trigonal NbTi2C3 (#164), (10-10) facet, 8.0 Å thick film by r2SCAN+SOC → surface energy per unit area 3.82 J m⁻²
orthorhombic Fe2NiTe2 (#72) by PBEsol+DMFT → maximum dynamically screened moment of a d shell in the paramagnetic state 2.387 μ_B, largest instantaneous d-electron local moment 2.654 μ_B
A15 V3Al, Sn_Al center, site fraction 1/8 by SevenNet-l3i5 (machine-learned potential) → substitution energy 0.07 eV
trigonal TaSi2 (#151), Na_Si center, site fraction 1/18 by HSE06 → DOS near E_F (about ±0.4 eV) 0.232 states/eV per atom